Computed values

According to r2SCAN+rVV10, triclinic Si(BO₃)Cl (space group P-1, triclinic) has a total (electronic + ionic) dielectric constant of 3.3. At the r2SCAN meta-GGA level, trigonal YCuTe₂ (space group P3m1, trigonal) shows a total (electronic + ionic) dielectric constant of 16.8.